LDA on r2SCAN+rVV10 geometries run on free-standing HfO₂ slab (parent phase: polar orthorhombic Pca21, orientation: (001), cation layers: 6), polar axis [001], (1×2) slab, 2 OH⁻/H⁺ adsorbed on the positive/negative faces and 1 Hf-site Zr per 52 Å² cell, dopants in the first cation layer of the positively polarized face (remark: the same calculation in r2SCAN+rVV10 missed its lab check) finished: segregation energy from the film's middle (negative if favorable) = -0.059 eV per Zr